Computed values

* sublimation 1/4 Zn4(C6H10NO2)4(Me)4(s) → ZnC7H13NO2(g) (C6H10NO2 has SMILES O=C([O-])N1CCCCC1), molecular crystal, space group P42/n, 2 formula units per primitive cell: PBE0-D4//rev-vdW-DF2 (remark: the same calculation in rev-vdW-DF2 missed its lab check on differences between like compounds) electronic energy change on sublimation (no vibrational terms) 138.0 kJ/mol, subl. enthalpy (298 K, ΔE_static − 2RT approximation) 133.0 kJ/mol
* formation of gas-phase Ga2Cl4H2 from crystalline Ga2Cl4H2, molecular crystal, space group C2/c, 2 formula units per primitive cell: PBE0-D4//rev-vdW-DF2 (remark: the same calculation in rev-vdW-DF2 missed its lab check on differences between like compounds) electronic energy change on sublimation (no vibrational terms) 97.9 kJ/mol, sublimation enthalpy ΔH_sub at 298 K 92.8 kJ/mol, dispersion component (D4) of the static energy of sublimation 89.2 kJ/mol
* the sublimation Ga2(C7H10F6NO2)2(Me)4(s) → Ga2(C7H10F6NO2)2(Me)4(g) (C7H10F6NO2 has SMILES COCCNCC([O-])(C(F)(F)F)C(F)(F)F), molecular crystal, space group P21/c, 2 formula units per primitive cell, hypothetical packing copied from the In analogue: r2SCAN-D4//rev-vdW-DF2 (remark: the same calculation in rev-vdW-DF2 missed its lab check on differences between like compounds; the molecule's bonds changed as the crystal relaxed, so its structure may be wrong; the molecule's bonding changes as it leaves the crystal) electronic energy change on sublimation (no vibrational terms) 156.1 kJ/mol, subl. enthalpy (298 K, ΔE_static − 2RT approximation) 151.2 kJ/mol, dispersion component (D4) of the static energy of sublimation 87.5 kJ/mol